DFT results

crystal & symmetry & case & method & shortest Cl-N distance [Å] & shortest Cl-Ti distance [Å] & distance of Cl from the nearest ideal N site (a vacated one) [Å] & length of Cl's hop [Å] \\
\hline
TiN & Fm-3m & Cl migration by the interstitial mechanism, at rest Cl takes a site of N and pushes that atom out, at the highest saddle for diffusion in three dimensions, Cl next to 4 N and 4 Ti, host N displaced off the lattice sites & r2SCAN & 2.02 & 2.14 & 1.17 & 1.21 \\